DFT results

At the r²SCAN+rVV10 level, KGaAl$_{2}$SnP$_{4}$ (space group P3m1) shows a shear elastic modulus of 33 GPa and a modulus of elasticity in tension of 83 GPa.
According to DFT-r2SCAN, Gd2Ni2O7 (space group Fd-3m) has a shear elastic modulus of 107 GPa and a modulus of elasticity in tension of 272 GPa.
According to DFT-r2SCAN, BaZnSiO4 (space group Pna21) has a shear elastic modulus of 36 GPa and a modulus of elasticity in tension of 94 GPa.
According to r²SCAN+rVV10, the zirconium titanium oxide Zr$_{3}$TiO$_{8}$ (space group P2$_{1}$/c) has a shear elastic modulus of 81 GPa.
At the DFT-r2SCAN level, GeSi$_{11}$C$_{12}$ (space group Pm) shows a shear elastic modulus of 197 GPa and a modulus of elasticity in tension of 458 GPa.
According to DFT-r2SCAN, intermetallic BaMgZn$_{12}$ (space group Fm-3c) has a shear elastic modulus of 46 GPa and a modulus of elasticity in tension of 114 GPa.
According to DFT-r2SCAN, Tb$_{8}$P$_{2}$Se$_{7}$ (space group P-31m) has a shear elastic modulus of 48 GPa and a modulus of elasticity in tension of 118 GPa.
According to r²SCAN+rVV10, the tin chloride SnCl$_{3}$ (space group R-3c) has a shear elastic modulus of 12 GPa and a modulus of elasticity in tension of 29 GPa.
At the DFT-r2SCAN level, KH (space group P63/mmc) shows a shear elastic modulus of 10 GPa and a modulus of elasticity in tension of 25 GPa.
According to DFT-PBEsol, the lutetium nitride Lu$_{4}$N$_{3}$ (space group I-43m) has a shear elastic modulus of 107 GPa and a modulus of elasticity in tension of 256 GPa.
According to r²SCAN+U, the cesium nickel oxide CsNiO$_{2}$ (space group C2/m) has a shear elastic modulus of 13 GPa and a modulus of elasticity in tension of 35 GPa.
At the DFT-r2SCAN level, CaOs3B2 (space group P6/mmm) shows a shear elastic modulus of 95 GPa and a modulus of elasticity in tension of 254 GPa.
At the r²SCAN+rVV10 level, the strontium tantalum oxide Sr$_{5}$Ta$_{4}$O$_{15}$ (space group P-3m1) shows a shear elastic modulus of 68 GPa and a modulus of elasticity in tension of 177 GPa.
At the DFT-PBEsol level, the bismuth oxide Bi$_{2}$O$_{3}$ (space group Pbca) shows a shear elastic modulus of 21 GPa and a modulus of elasticity in tension of 49 GPa. In the lab, Bi2O3 (β (tetragonal)) shows a Young's modulus of 90 GPa (490 nm film on fused quartz, (021) oriented, nanoindentation).
At the DFT-PBEsol level, SiO$_{2}$ (space group C2/c) shows a shear elastic modulus of 42 GPa and a modulus of elasticity in tension of 100 GPa. As measured, SiO2 (amorphous, fused quartz) has a Young's modulus of 70 GPa. As measured, SiO2 (amorphous, silica glass) has a shear modulus of 31.2 GPa.
According to DFT-PBEsol, Sc2V11Ni3 (space group P4/mmm) has a shear elastic modulus of 40 GPa and a modulus of elasticity in tension of 113 GPa.